Computed values

HfZrO₄ [Pc], Si_Hf–Oᵢ pair, polar orthorhombic phase, Hf and Zr in alternate (001) planes, charge -2, at a 3-fold site of O, C1 symmetry, local vibrational mode: the 2nd highest of 3 found about its light atoms, mainly a stretch of O-Si by RPBE at r2SCAN's lattice (remark: its lab check passed, but had no case like this; may lie within the host's longitudinal optical band) → harmonic frequency ω 805 1/cm
BN [F4̄3m], C_N–V_B pair, charge -1, spin 1/2, about Cs symmetry, nucleus: B with 4 N at 1.52 to 1.59 Å, 1.52 Å from the atom with the most spin, mean of 2 alike, the higher in isotropic coupling's size of 2 such by hybrid DFT (HSE06) → nuclear quadrupole coupling constant of ¹¹B -0.55 MHz, EFG asymmetry (Vxx − Vyy)/Vzz 0.70, atomic spin population (Voronoi partitioning) -0.005 electrons, s-orbital spin population in the atom's PAW sphere -0.003 electrons, atomic p spin population ρp (PAW sphere) -0.009 electrons
planar-constrained hexagonal h-AlN with 4.17% of the cations replaced by Ca and 4.17% by Sn, 0 GPa, Al₄₄Ca₂Sn₂N₄₈ quasirandom supercell, single configuration by DFT (LDA) (remark: not checked against measurements) → total energy relative to the wurtzite structure 194.7 meV per formula unit
a Si vacancy near the interface of SiO2 on the polar faces of 4H-SiC (model 3), 3.2 Å into the 4H-SiC from interface 1, the Si face, (0001), of 4H-SiC against SiO2, at a site bonded to 4 C by TASK (remark: one site in one model; the defect moves or rebonds away from this site; a broken-symmetry spin state; the same calculation in HSE06 missed its lab check) → effective electron correlation energy, U_eff, of the defect in charge state +1 0.71 eV, effective electron correlation energy, U_eff, of the defect in charge state 0 -0.84 eV, effective electron correlation energy, U_eff, of the defect in charge state -1 0.85 eV
amorphous Ga-Zn-O with Ga:Zn = 1:2, O atom (bonded to 2 Ga and 1 Zn at 1.84 to 1.91 Å), sample 4, generated by quenching, no defect introduced by DFT (r2SCAN) (remark: such values missed their lab check; a learned potential made the glass) → ¹⁷O C_Q 3.66 MHz, electric-field-gradient (EFG) asymmetry η 0.45
near-interface O vacancy in a-SiO₂/β-Ga₂O₃(2̄01), 1.7 Å into the β-Ga2O3 from interface 1, total charge 0, reaction: the O vacancy + H2 → 2 H on its cations by r2SCAN+rVV10 (remark: one path at one site in one model; the start was held apart, and is no minimum; not checked against measurements) → forward energy barrier 0.84 eV, energy of the final state relative to the initial state -1.11 eV
CdSe [F4̄3m], stretched along [111], otherwise unconstrained by RPBE (remark: the same calculation in r2SCAN missed its lab check) → ideal tensile strength (first maximum of the true stress) 5.36 GPa
Zn₂SiO₄ with an amorphous structure, reaction Zn-O + H2 → Zn-H + H-O of one molecule with one Zn-O bond, for a single typical 1.87 Å bond, target Zn 4-fold coordinated by O, leaving O attached to 1 Si and 2 Zn at 111° and 127° to the bond by r2SCAN on r2SCAN+rVV10 geometries (remark: barely checked against measurements; a learned potential made the glass; probably about 0.2 eV too low, to judge by coupled cluster on molecules; the search is unsure in glasses with a metal; reducing the cations instead may be far more favourable) → transition-state energy relative to the gas-phase molecule and pristine glass 1.68 eV, barrier height from the molecule's lowest-energy configuration adjacent to the bond 1.67 eV
wet-etch step in which aqueous F⁻ breaks the Zr-O bond of the ZrO₂ cluster model Zr(OH)₃-OZr(OH)₃, plus 6 explicit H2O, etchant conc. 1 M, route beginning with attachment of the incoming group to the metal by ωB97M-V/SMD//B3LYP-D4 (remark: this method missed its lab check; the change with temperature is unreliable; the metal has fewer neighbors than in many solids, so may react far more easily than its film; the metal may hold too few waters; ωB97M-V's barriers on metals are below measured ones; forms with a further bridge, which can be much lower, were left out) → maximum Gibbs energy rise from the reactants or any minimum to a later transition state at 80 °C 55.4 kJ mol⁻¹, per-bond log10 TST rate (rate in s⁻¹) for 1 M etchant at T = 80 °C 4.7
gas-phase protolysis Pt(MeCp)(CH3)(OH)2 + H2O → Pt(MeCp)(OH)3 + CH4 by PW6B95-D3(BJ)//ωB97X-D3(BJ) (remark: the same calculation in ωB97M-V missed its lab check on transition metals' reaction enthalpies) → enthalpy change of the reaction at 298 K 21.2 kJ mol⁻¹
alpha-Al₂O₃ [R3̄c], Niᵢ center, charge +1, spin 1/2, about Ci symmetry, nucleus: Al with 6 O at 1.84 to 1.97 Å, 3.67 Å from the atom with the most spin, mean of 2 alike by hybrid DFT (HSE06) → ²⁷Al quadrupolar coupling constant 2.07 MHz, EFG asymmetry (Vxx − Vyy)/Vzz 0.82, atomic spin population (Voronoi partitioning) 0.001 electrons, atomic p spin population ρp (PAW sphere) 0.001 electrons
GaP, In_Ga center, charge 0, atom: Ga with 4 P at 2.35 to 2.36 Å, 3.9 Å from the defect by HSE06 ΔSCF on r2SCAN geometries (remark: such values missed their lab check, which had only other elements; one k-point can split like atoms by about 0.3 eV) → Ga 2p binding energy shift with respect to the pristine bulk 0.00 eV
reaction AlH(N(CH3)2)* → AlH* + N(CH3)2* on Al-terminated D023-ZrAl3(110) by harmonic transition-state theory on RPBE//rev-vdW-DF2 → log10(k1/s⁻¹), forward step, T = 200 °C 6.6, log10(k1/s⁻¹), forward step, T = 300 °C 7.9, log10(k1/s⁻¹), forward step, T = 400 °C 8.7, log10 of the reverse rate constant in s⁻¹ at 300 °C, per site at unit coverages 6.7
the gas-phase dissociative ionization e⁻ + ScEt3 → ScEt2⁺ (rearranged) + C2H5 + 2 e⁻ by ωB97M-V//ωB97X-D3(BJ) (remark: not checked against measurements) → thermochemical reaction threshold ΔE(0 K) 8.17 eV
cubic Y2O3 [Ia-3], Hf on Y's site, on the Y site with 6 O neighbours at a mean 2.28 Å, net spin 0 μB at charge +1 and 1 μB at charge 0, in a metastable form at charge +1 by DFT (r2SCAN) (remark: the host also self-traps holes; such values missed their lab check) → full width at half maximum of the emission band at 0 K for hole capture at charge 0 0.55 eV
the reaction SiH2Cl2* → SiH2Cl* + Cl* on Si-terminated PtSi(011) (axes b < a < c) precovered with 15.8 Si per nm², 1.58 nm² cell by rev-vdW-DF2 (remark: this method missed its lab check on clean surfaces' barriers; the search may have missed a lower arrangement of the layer; it binds differently on the clean surface) → ΔΔE_TS (covered − clean, each vs. gas phase) 0.05 eV
P on In's site near the interface of Al2O3 on In-terminated InP(001), 3.0 Å into the InP from interface 1, the upper cation-terminated (001) face of InP against Al2O3, at a site bonded to 4 P by hybrid DFT (HSE06) (remark: one site in one model) → integrated spin density in charge state 0 0.00 μ_B, nearest-neighbor distance of the P atom, to P, charge state 0 2.169 angstrom, IAO charge on the phosphorus atom (q = 0) 0.10 e
amorphous Ga-Zn oxide (Ga:Zn = 1:5), O atom (neighbours Ga at 1.81 Å (which has 4 O), Zn at 1.95 Å (4 O), Zn at 1.95 Å (4 O); 3.18 Å from the defect) at an O vacancy holding one H (charge +1; as H on metal; the missing O was bonded to 1 Ga and 3 Zn; nearest metals Zn at 1.7 Å, Zn at 2.1 Å, Zn at 2.2 Å, Ga at 3.0 Å and Zn at 3.4 Å) by LAK on r2SCAN geometries (remark: such values missed their lab check; a learned potential made the glass; the sign means little, as η is near 1) → ¹⁷O C_Q -5.17 MHz, electric-field-gradient (EFG) asymmetry η 0.95
β-Ga₂O₃, Cᵢ center, q = +4, defect density 1×10²⁰ cm⁻³, without phonon-carrier scattering, orientational average by HSE06 (partly with r2SCAN force constants) + T-matrix and Boltzmann transport (remark: the same calculation in r2SCAN missed its lab check on dopants that give free carriers; the defect's scattering is probably a little low; rough, as a distortion around the defect is nearly unstable) → lattice thermal conductivity κL at 200 K 11.2 W/(m K), lattice thermal conductivity κL at 400 K 7.12 W/(m K), lattice thermal conductivity κL at 600 K 5.36 W/(m K)
wurtzite GaN [P63mc], Al on Ga's site next to interstitial Li, charge +1, atom: N with 1 Al at 1.92 Å, 1 Li at 1.97 Å and 3 Ga at 2.00 to 2.02 Å, 1.9 Å from the defect by r2SCAN ΔSCF (remark: such values missed their lab check) → N 1s binding energy shift with respect to the pristine bulk 0.52 eV, initial-state contribution to the N 1s core-level shift relative to the perfect crystal 0.46 eV, final-state relaxation contribution to the N 1s BE shift from the perfect-lattice value 0.06 eV
single Ru adatom at a type-A step edge (square microfacet) of Zn(0001) by r2SCAN+rVV10 (remark: this method missed its lab check on metal adatoms; probably depends on the cell's size; one such structure, met by chance) → Ead from the free atom, after surface incorporation or rearrangement -6.129 eV
gaseous In(O)H, name: hydridooxoindium by binary-encounter-Bethe (BEB) theory on G0W0 levels//ωB97X-D3(BJ) (remark: this method missed its lab check) → peak electron-impact TICS 7.02 Å²
single Ag adatom on 4H-SiC(0001) with one H bonded to each top Si atom by r2SCAN+rVV10 (remark: this method missed its lab check on metal adatoms) → adsorption energy referenced to the isolated gas-phase atom (negative if bound) -0.379 eV
pristine Ta(110), surface Ta atom (bonded to H and 10 Ta; level with the adsorbate-free surface's top heavy atom; one of 2 alike) beside reacted SiHMe3 (split into C3H9Si (on Ta) and H (on Ta)), surface concentration Γ = 0.81 nm⁻² by PBEsol ΔSCF on r2SCAN+rVV10 geometries (remark: its lab check passed, but had no case like this; other products may be lower) → Ta 4f7/2 core-level binding energy relative to EF (calibrated against one experimental peak) 21.92 eV, Ta 4f7/2 core-level shift with respect to the substrate line 0.35 eV
GeS₂ with an amorphous structure, reaction Ge-S + H2S → Ge-SH + H-S of one molecule with one Ge-S bond, one bond selected for low ETS, r = 2.14 Å, CN(attacked Ge) = 3 S, CN(leaving S) = 2 Ge, θ(Ge–S–Ge) = 100° by transition-state theory on r2SCAN+rVV10 (remark: not checked against measurements; a learned potential made the glass; the attacked bond doesn't fully break; no tunnelling or back reaction) → log₁₀ A (pre-exponential factor A in s⁻¹, with zero-point correction, 25 °C) 13.9, lg k at 400 °C (rate constant k in s⁻¹, reactant molecule already beside the bond) 6.6, lg r at 400 °C (reaction frequency r per bond in s⁻¹, gas uptake equilibrated at 1 bar) 6.0, log₁₀ A (pre-exponential factor A in s⁻¹, with zero-point correction, 400 °C) 13.2, lg k at 900 °C (rate constant k in s⁻¹, reactant molecule already beside the bond) 9.2, lg r at 900 °C (reaction frequency r per bond in s⁻¹, gas uptake equilibrated at 1 bar) 5.6
MgO, Al_Mg–Ti_Mg pair, charge +1, spin 1, about C2v symmetry, nucleus: O with 6 Mg at 2.10 Å, 4.71 Å from the atom with the most spin, mean of 2 alike by hybrid DFT (HSE06) → ¹⁷O HFC principal value Aii (lowest in magnitude) -0.31 MHz, principal component of A(¹⁷O) with the second-largest magnitude -0.31 MHz, oxygen-17 hyperfine interaction tensor eigenvalue farthest from zero -0.69 MHz, core correction A1c to the ¹⁷O Fermi-contact hyperfine coupling 0.02 MHz
HfO₂/Si(001), O atom (bonded to 3 Hf at 1.96 to 2.20 Å; 4.5 Å from the defect's centre; 2.2 Å into the amorphous HfO2 from the interface) at an O vacancy (charge 0; 2.7 Å into the amorphous HfO2 from the interface) in a stack by r2SCAN ΔSCF on HSE06 geometries (remark: atoms' shifts narrowly missed their lab check; one small model of the interface) → O 1s XPS peak shift toward higher binding energy from the average position inside the amorphous HfO₂ before the defect is introduced -0.24 eV
WN [Pm3̄m], Hf_W center, Δμi ≤ 0 and vacancy E_f ≥ 0 as the only bounds on the rich limits, no limits from other compounds by optB86b-vdW on r2SCAN geometries (remark: not checked against measurements) → solution energy of Hf under W-rich conditions, relative to bulk Hf -0.99 eV, solution energy of Hf under N-rich conditions, relative to bulk Hf -2.07 eV
Al(C₂H₅)F₂ adsorbed on the Al-terminated NiAl(100) surface by rev-vdW-DF2 (remark: this method missed its lab check) → surface binding energy of the adsorbate, Eb (negative if bound) -2.56 eV, E_f (vs. Al(s), CH₄(g), HF(g), H₂(g)) -3.81 eV
amorphous 3:1:1 indium-gallium-zinc oxide, O atom (neighbours Ga at 1.90 Å (which has 5 O), In at 2.01 Å (4 O), In at 2.03 Å (5 O); 2.67 Å from the defect) at an O vacancy (charge 0; the missing O was bonded to 4 In; nearest metals In at 1.9 Å, In at 2.3 Å, In at 2.6 Å, In at 2.6 Å and In at 2.8 Å) by DFT (r2SCAN) (remark: such values missed their lab check; a learned potential made the glass; it may ionize in a larger cell) → ¹⁷O C_Q 5.68 MHz, electric-field-gradient (EFG) asymmetry η 0.20
TiSi₂ [Cmcm], free-standing [100] nanowire (d = 1.04 nm), wire stoichiometry Ti₇Si₁₄, 21 atoms in the 1D unit cell by PBEsol on rescaled r2SCAN geometries → N(EF) 0.437 states/(eV atom)
InAlP2 (P-4m2) with Mg on 3.12% of the In sites (3.4×10²⁰ cm⁻³), ordered alloy, periodic array of neutral dopants, at the undoped r2SCAN lattice, no spin-orbit coupling by DFT (r2SCAN) (remark: not checked against measurements) → ΔE_VBM (doped minus undoped, host cores aligned) 0.027 eV, band-unfolding weight of the VBM state 97 %, magnesium character of the valence band edge 0.3 %, dopant-induced CB edge shift (host-core reference) 0.029 eV, spectral weight retained by the conduction band edge 99 %, Mg character of the CBM 0.2 %